Simulation summary

r²SCAN run on NiCoB (Fmmm) finished: lattice constant a = 4.183 Å, lattice constant b = 6.941 Å, lattice constant c = 7.094 Å, density = 8.283 g/cm³, mean distance to the nearest neighbour = 2.112 Å, mean distance from Ni to its 15 nearest neighbours = 2.450 Å
LDA run on CuAgLi (Imm2), same cell size and shape as AuAgCu (remark: doubtful) finished: mean Fermi velocity = 8.941 10⁵ m/s
r²SCAN run on chalcopyrite CuBSe2, ε = -4.5% along [001], all other strain components zero finished: energy relative to the unstrained cell = 15.71 meV/atom, uniaxial stress, positive in tension = -6.641 GPa
SevenNet-l3i5 (machine-learned potential) run on SnGeSiO6 (P312), (0001)-plane biaxial strain: -4.5%, cell clamped out of plane finished: lowest optical phonon at the zone centre (negative if imaginary) = 225.2 cm⁻¹
HISS run on Au2SnSb (R3m) finished: density of states within about 0.2 eV of the Fermi level = 0.407 states/eV per atom, mean Fermi velocity = 10.40 10⁵ m/s
HSE06 run on CsCl-type strontium telluride (Pm-3m) finished: density = 5.311 g/cm³, mean distance to the nearest neighbour = 3.522 Å, lattice constant a = 4.067 Å, mean distance from the Sr site to its 8 nearest neighbours = 3.522 Å; vs expt.: SrTe (rock-salt, Fm-3m): density 4.83 g/cm³
r²SCAN run on aluminum vanadate (AlVO4) (F-43m), under biaxial strain of -2% in the (001) plane finished: computed smallest direct gap = 3.947 eV
PBEsol run on BiZnSrNa (F-43m) (remark: without LO-TO splitting) finished: top optical phonon = 142 cm-1
PET-OMat-S (machine-learned potential) run on Hg3Cd3Se5Te (P3m1) finished: shear modulus (Hill average) = 14.13 GPa, Young's modulus (Hill average) = 37.98 GPa, elastic constant C11 = 64.05 GPa, elastic constant C12 = 30.34 GPa, elastic constant C13 = 26.94 GPa, elastic constant C33 = 68.46 GPa
r²SCAN run on Sr4SbTe2Cl (I4/mmm), under biaxial strain of -1.2% in the (100) plane finished: energy relative to the unstrained cell = 2.659 meV/atom, mean in-plane stress, positive in tension = -1.010 GPa
HSE06 run on La6N4SO (C2/m) finished: energy of formation = -1.8 eV/atom
PBEsol run on Na2KPO3S (Cm) finished: energy of formation = -1.9 eV/atom